First-principles data

BaO8P2Si in C2/m | HSE06 | calculated lowest direct bandgap: 7.46 eV | calculated Eg (with SOC): 7.40 eV
LiSe3TlZr in P21/m | r2SCAN+rVV10 shifted to the HSE06 gap | long-wavelength refractive index: 2.91 | electronic contribution to the dielectric constant: 8.49 | refractive index at a wavelength of 589 nm: 3.69 | birefringence Δn at long wavelengths: 0.223 | birefringence Δn at 589 nm: 1.227 | photon energy hν at the 1 per micron onset of direct absorption: 1.71 eV